Co$_3$Ni (P$\bar{6}$m2), at 4 gigapascals by PBEsol+DMFT → maximum dynamically screened moment of a d shell in the paramagnetic state 0.717 μ_B, max. instantaneous d moment 1.592 μ_B, quasiparticle mass enhancement 2.034
MnNi$_6$Ga (P4/mmm), -2.4% uniaxial strain parallel to [001] by DFT (PBEsol) → magnetic moment 0.62 Bohr magnetons per atom
BiTeSe3 (P21/m), at 1 GPa by HSE06 hybrid DFT → calculated bandgap 0.00 eV
Ag7In (Fmmm) by MACE-MPA-0 (machine-learned potential) → minimum optical phonon frequency ω$_{min}$ at the Γ point (imaginary modes negative) 62.10 1/cm